rev-vdW-DF2 predicts that atomic H adsorbed on Si-terminated tetragonal WSi2(112) precovered with 7.2 O per nm² (1.24 nm² cell) (remark: the surface itself rearranges; the layer rearranges into a lower form than its reference; the search may have missed a lower arrangement of the layer; may include a further rebuilding of the surface) has a d$_{min}$(H–Si), adsorbate H to surface Si of 1.50 angstrom.

r2SCAN+rVV10//rev-vdW-DF2 predicts that the Langmuir–Hinshelwood step MoF$_6$* + BH$_2$* → MoF$_5$* + BH$_2$F* on Mo(111) (remark: the same calculation in rev-vdW-DF2 missed its lab check; the path may rise further; only an estimate, as no saddle converged; the top lies below the separated reactants or products) has an energy barrier measured from the isolated adsorbed reactants of -0.05 eV.

optB88-vdW//rev-vdW-DF2 predicts that the surface reaction SiI$_3$N(C(CH$_3$)(NCH$_3$))(CH$_3$)(ads) → SiI$_2$N(C(CH$_3$)(NCH$_3$))(CH$_3$)(ads) + I(ads) on CoSi$_2$(110) (Co/Si termination) (remark: the same calculation in rev-vdW-DF2 missed its lab check; the saddle has no imaginary mode on a rigid slab; DFT didn't follow the whole path) has a transition-state energy referenced to the vapour-phase reactant of -1.07 eV.

LAK ΔSCF on r2SCAN geometries gives a Ga atom (neighbours O at 1.83, 1.97, 1.99, 2.00, 2.08 and 2.26 Å; nearest metal Ga at 2.83 Å; 2.69 Å from the defect) at interstitial H (charge +1; as a hydroxyl; nearest metals Ga at 2.4 Å, Ga at 2.6 Å, Ga at 2.7 Å, In at 2.8 Å and In at 2.9 Å) in amorphous indium gallium oxide with an atomic In:Ga ratio of 1:5 (remark: not checked against measurements; a learned potential made the glass; without the cell's charged background, about 0.2 eV higher per unit of positive charge) a Ga 2p core-level shift (CLS) from the mean Ga binding energy in the pristine film of -0.03 eV.

r2SCAN meta-GGA predicts that a Ga atom (bonded to 4 O; 3.71 Å from the defect) at interstitial H (charge -1; as H on metal; nearest metals In at 1.8 Å, In at 2.0 Å, Ga at 2.7 Å, In at 3.5 Å and In at 3.6 Å) in amorphous indium gallium oxide with an atomic In:Ga ratio of 2:1 (remark: not checked against measurements; a learned potential made the glass; usually not the lowest form at this charge; includes a lasting rearrangement of the glass; without the cell's charged background, about 0.2 eV higher per unit of positive charge; with the core hole its sign may differ) has a Ga 1s XPS binding energy shift (initial-state approximation) referenced to the mean of all Ga sites in the defect-free film of 0.18 eV and an initial-state Ga 1s core-level binding energy shift relative to the same atom in the defect-free structure of 0.15 eV.

HISS gives the complex formed by a vanadium-on-silicon substitution and a gallium-on-silicon substitution in 4H-SiC (at the h site of Si and the k site of Si, spin moment 1 μB in charge state -1 and 2 μB in charge state -2) (remark: the pair isn't bound at some charges; this method missed its lab check) a charge-state transition level (2−/−) referenced to the VBM of 2.61 eV and a charge-state transition level (2−/−) under the CBM of 1.07 eV.

r2SCAN + T-matrix and Boltzmann transport gives the W$_{\mathrm{Ge}}$ defect in tetragonal GeO$_2$ (+2 charge state, 1 × 10²⁰ defects per cm³, excluding scattering by free carriers, isotropic average) (remark: this method missed its lab check on dopants that give free carriers; the defect's scattering is probably a little low) a relative reduction in κ$_{ph}$ (300 K) of 33 % and an increase in thermal resistivity at room temperature of 9.3 m K/kW.

r2SCAN meta-GGA predicts that Sb migration by the vacancy mechanism in Ti5Si3 (P63/mcm) (starting from Sb on Ti's site and a vacancy of Ti, whose lowest pair has Sb moved to Si's site) (remark: not checked against measurements; the host rearranges differently round the pair and the lone vacancy) has a vacancy–solute binding energy, positive for attraction of 0.43 eV.

GGA-PBEsol predicts that the band of the Ga-O stretch of OH bonded to Ga and In (one mode per cell) at the reacting site after the step O-MoO2Cl* + H2O → O-MoO2(OH)* + HCl (earlier: MoO2Cl2 binds at O-H and loses Cl as HCl) on a-InGaZnO$_4$ (6.9 OH/nm²) (cell area 1.2 nm²) (remark: such values missed their lab check in r2SCAN+rVV10; one small patch, and a learned potential made the glass; the product may have lower forms) has a harmonic frequency ω of 517 cm-1.

HSE06+D3(BJ) gives an intact Al-O bond near the interface of amorphous Al$_2$O$_3$ on single-layer WSe$_2$ (1.8 Å into the amorphous Al2O3 from interface 1, total charge 0, reaction: among the atoms of Al-O + HF, a step that breaks Al-O and O-H and forms Al-F and O-H) (remark: one path at one site in one model; a more direct path may be much lower; an end point may not be fully relaxed; may include a change elsewhere in the stack; not checked against measurements) a saddle-point energy relative to the neutral site and HF at infinite separation of -0.67 eV.

LAK on r2SCAN geometries gives an O atom (bonded to 3 Ga; 2.76 Å from the defect) at an O vacancy (charge +2; the missing O was bonded to 3 Ga and 1 Zn; nearest metals Ga at 2.4 Å, Ga at 2.4 Å, Ga at 2.5 Å, Zn at 2.7 Å and Zn at 3.0 Å) in amorphous gallium zinc oxide with an atomic Ga:Zn ratio of 2:1 (remark: such values missed their lab check; a learned potential made the glass; includes a lasting rearrangement of the glass) a ¹⁷O quadrupolar coupling constant C_Q of 4.89 MHz.

HISS gives the (P$_{\mathrm{Ge}}$–Bi$_{\mathrm{Ge}}$) defect complex in Ge (spin magnetic moments of 0 and 1 μB in charge states +2 and +1, respectively) (remark: one charge is never the lowest (negative U); the pair isn't bound at some charges; such values missed their lab check) a Franck-Condon photoionization energy for electron release from charge +1 of 0.84 eV and an E$_{em}$^vert (h⁺ capture, initial q = +1) of 0.22 eV.